1. Mg2Ni [I4/mcm, no. 140]: PET-OMat-S (machine-learned potential) bulk modulus K 61 GPa
2. Ti4Mn3Pd [P4/mmm]: SevenNet-l3i5 (machine-learned potential) bulk modulus K 146 GPa